compound  symmetry  system  functional  remark  result
reaction MoCp(CO)2(NO)* + O* → Mo(CO)2(NO)* + cyclo[CH(O)CHCHCHCH]* on Mo(321)  -  -  harmonic transition-state theory on RPBE//rev-vdW-DF2  only an estimate, as no saddle converged  log10 k_fwd (s⁻¹ per site, unit coverages) at 200 °C -44.5; log10 k_fwd (s⁻¹ per site, unit coverages) at 300 °C -34.0; log10 k_fwd (s⁻¹ per site, unit coverages) at 400 °C -26.6; log10 of the reverse rate constant in s⁻¹ at 300 °C, per site at unit coverages -23.4
Ti5CuSb3  P63/mcm  r2SCAN structure  PBEsol + Boltzmann transport with a constant mean free path  the same calculation in r2SCAN missed its lab check; so anisotropic that a polycrystal's value can lie far from the mean  apparent carrier density 1/(e·abs(⟨R_H⟩)) at 295 K 2.44 ×10²² cm⁻³; 295 K Hall mobility per nm of MFP 1.16 cm² V⁻¹ s⁻¹
rhombohedral molybdenum(IV) sulfide  -  N_i  r2SCAN+rVV10 with HSE06 band edges  a lower state may be missing; such peaks were too low in GaN  PL band maximum ħω_max for radiative capture of a CBM electron in charge state 0 0.74 eV
elemental silicon (Si)  -  Bi_Si-N_i pair, charge +2, Cs symmetry, local vibrational mode: the 3rd highest of 3, mostly of atoms other than the defect's N  r2SCAN  -  harmonic frequency 535 cm-1; harmonic frequency calculated in the 64-atom host supercell with one k-point 544 cm-1; harmonic frequency ω with nitrogen-15 substituted for the defect's nitrogen-14 atom 534 cm-1